CsKH2F4 (I422) / HSE06@PBE / calculated direct gap E_g,dir 8.619 eV